* monoclinic Ag2PbAl2Sn3S8 (P2_1): HSE06 with spin-orbit coupling Eg (HSE06+SOC) 2.17 eV, VBM spin splitting (HSE06) 2 meV, conduction-band-edge spin splitting calculated with HSE06 4 meV, HSE06 k-linear spin-splitting coefficient at the CBM 0.14 eV Å, Rashba contribution to the spin texture at the conduction band edge (HSE06) 0.00 %, valley splitting Δv of the valence band edge at the HSE06 level 0.000 meV
* hexagonal Ga3Mo2S7 (P-6): HSE06 with spin-orbit coupling Eg (HSE06+SOC) 1.95 eV, VBM spin splitting (HSE06) 0.000 meV, linear-in-k spin-splitting parameter of the valence band edge from HSE06 0.00 eV Å, proportion of Rashba-type spin texture at the VB edge calculated with HSE06 0.00 %, conduction-band-edge spin splitting calculated with HSE06 17 meV, valley splitting Δv of the valence band edge at the HSE06 level 0.000 meV
* Sr5Te2S3 (R-3m): HSE06 with spin-orbit coupling Eg (HSE06+SOC) 1.75 eV, VBM spin splitting (HSE06) 0.000 meV, linear-in-k spin-splitting parameter of the valence band edge from HSE06 0.00 eV Å, proportion of Rashba-type spin texture at the VB edge calculated with HSE06 0.00 %, conduction-band-edge spin splitting calculated with HSE06 0.000 meV, HSE06 k-linear spin-splitting coefficient at the CBM 0.00 eV Å
* cubic Cs2Ge2Se5 (P-43m): HSE06 with spin-orbit coupling Eg (HSE06+SOC) 2.80 eV, VBM spin splitting (HSE06) 1 meV, conduction-band-edge spin splitting calculated with HSE06 0.000 meV, HSE06 k-linear spin-splitting coefficient at the CBM 0.00 eV Å, Rashba contribution to the spin texture at the conduction band edge (HSE06) 0.00 %, valley splitting Δv of the valence band edge at the HSE06 level 0.000 meV
* Mg4As2O (I4/mmm): HSE06 with spin-orbit coupling Eg (HSE06+SOC) 1.82 eV, VBM spin splitting (HSE06) 0.000 meV, linear-in-k spin-splitting parameter of the valence band edge from HSE06 0.00 eV Å, proportion of Rashba-type spin texture at the VB edge calculated with HSE06 0.00 %, conduction-band-edge spin splitting calculated with HSE06 0.000 meV, HSE06 k-linear spin-splitting coefficient at the CBM 0.00 eV Å
* HgCd3S4 (P-43m): HSE06 with spin-orbit coupling Eg (HSE06+SOC) 1.65 eV, split-off energy Δ0 at the valence-band maximum in HSE06 0.041 eV, VBM spin splitting (HSE06) 4 meV, conduction-band-edge spin splitting calculated with HSE06 0.000 meV, HSE06 k-linear spin-splitting coefficient at the CBM 0.00 eV Å, Rashba contribution to the spin texture at the conduction band edge (HSE06) 0.00 %